Computed values

Q: What does HSE06 give for Sr at the Ge position in rutile GeO2 (P4_2/mnm) (remark: a charge may not be stable)?
A: The emission width at 300 K (electron capture at charge -1) is 0.85 eV.

Q: What does harmonic transition-state theory on RPBE//rev-vdW-DF2 give for the surface reaction N2(ad) → 2 N(ad) on Ru(10-15) with coadsorbed NH (8.9 nm⁻²) (1.35 nm² surface supercell) (remark: the barrier may be too high, as the path starts above the reactants' lowest state)?
A: The log10 of the reaction probability per collision from the gas (300 °C, if the layer doesn't block it) is -21.3.

Q: What does r²SCAN ΔSCF give for a Ga atom (neighbours O at 1.83, 1.83 and 1.94 Å; H at 1.58 Å; nearest metal Ga at 3.05 Å; 1.58 Å from the defect) at an O vacancy holding one H (charge +1; as H on metal; the missing O was bonded to 3 Ga; nearest metals Ga at 1.9 Å, Ga at 2.2 Å, Ga at 2.6 Å, Ga at 2.7 Å and Ga at 2.9 Å) in non-crystalline Ga2O3 (remark: not checked against measurements; a learned potential made the glass; without the cell's charged background, about 0.2 eV higher per unit of positive charge)?
A: The core-level Ga 2p binding-energy shift (relative to its element's mean in the defect-free film) is -0.22 eV.

Task: estimate the r2SCAN result for an O atom (bonded to 2 Ga and 1 Zn; 3.29 Å from the defect) at interstitial H (charge -1; as a hydroxyl; nearest metals Ga at 2.5 Å, Ga at 2.8 Å, Ga at 2.8 Å, Ga at 2.8 Å and Zn at 3.2 Å) in gallium zinc oxide (amorphous, 5 Ga per 1 Zn) (remark: such values missed their lab check; a learned potential made the glass; metals trap two of the electrons).
Answer: quadrupole coupling C_Q of ¹⁷O 5.78 MHz and field-gradient asymmetry η 0.52

Task: estimate the PBEsol on rescaled r²SCAN geometries result for a free-standing (0001) nanofilm (thickness 0.39 nm) of IrAl3 (P6_3/mmc) (3 atomic planes thick, aluminum outermost on each side, initially 1.32 Å from the aluminum–iridium plane beneath) (remark: run without spin, though it may be magnetic).
Answer: density of states at the Fermi level 1.95 states/(eV atom)

Q: What does r²SCAN+rVV10 give for a vacuum-separated ZrO2 (010) slab containing 5 cation layers and constructed from the monoclinic structure (space group P21/c) (adsorbate-free) (remark: not checked against measurements)?
A: The surface stress along the cell's 5.13 Å edge (positive if tensile) is 0.36 N/m, the surface stress perpendicular to the cell's 5.13 Å edge (positive if tensile) is 4.68 N/m and the magnitude of the shear surface stress along the cell's 5.13 Å edge is 0.34 N/m.

Task: estimate the LDA result for layered hexagonal (held flat) ZnO with Li on 25% of the cation sites and In on 25% of the cation sites (stress-free, one quasi-random Zn24Li12In12O48 cell) (remark: not checked against measurements).
Answer: lattice constant a 3.454 Å and lattice constant c 4.421 Å

Q: What does rev-vdW-DF2 give for an ordered monolayer of the silanetriol C12H28O3Si (O-H* + R-Si(OH)3 → O-Si(OH)2R* + H2O, R = dodecyl) on α-quartz SiO2(10-10) with 7.6 vicinal silanols per nm² (3.82 molecules/nm², 1 per cell) (remark: this kind of calculation missed its lab check; such changes were mostly too negative; the silanes aren't cross-linked)?
A: The change in work function on coating (the step in the vacuum level, with no band bending) is -0.20 eV.

Q: What does PBEsol on HSE06 geometries give for B at the Si position neighboring Al at the Si position in beta-SiC (3C polytype, charge -1, spin 1/2, about Cs symmetry, nucleus: C with 4 Si at 1.88 to 1.89 Å, 2.97 Å from the atom with the most spin, mean of 2 alike)?
A: The isotropic ¹³C hyperfine coupling a is 4.74 MHz, the axial ¹³C hyperfine coupling b (A∥ = a + 2b) is 4.08 MHz and the net spin on the atom (in its Voronoi cell) is 0.037 electrons.

Task: estimate the LAK on r²SCAN geometries result for a hydroxyl's H at an O vacancy holding two H (charge +2) in non-crystalline In–Ga–Zn oxide with [In]:[Ga]:[Zn] = 3:1:2 (remark: such values missed their lab check, which had only other elements; a learned potential made the glass; some sites include a lasting rearrangement of the glass).
Answer: size of the quadrupole coupling C_Q of ²H (mean over 7 sites) 0.233 MHz, size of the quadrupole coupling C_Q of ²H (lowest of 7 sites) 0.136 MHz, size of the quadrupole coupling C_Q of ²H (highest of 7 sites) 0.304 MHz and scatter (1σ) of the size of the quadrupole coupling C_Q of ²H (over 7 sites) 0.064 MHz

Task: estimate the PBEsol on r²SCAN+rVV10 geometries result for a vacuum-separated HfO2 (100) slab containing 6 cation planes and constructed from the non-centrosymmetric orthorhombic structure (space group Pca2_1) (clean 1×2 slab, polar direction c, 1 V_O and 1 substitutional Be on Hf sites per 51 Å² cell, dopants in cation layer 2 (surface = 1)) (remark: the same calculation in r2SCAN+rVV10 missed its lab check; the doped film is only metastable with the dopants in the middle; includes a rearrangement of a face with the dopants in the middle).
Answer: segregation energy from the film's middle (negative if favorable) -0.731 eV per Be

Task: estimate the rev-vdW-DF2 result for CO* → C* + O* on mixed Ni/Si-terminated NiSi(111) with 8.6 CO/nm² preadsorbed (1.16 nm² surface supercell) (remark: this method missed its lab check on clean surfaces' barriers; the layer rearranges into a higher form than its reference, and a lower one may exist; the barrier may be far too high, as the path may not begin at the reactant's lowest pose; the surface itself rearranges).
Answer: activation barrier from the adsorbed reactant 1.43 eV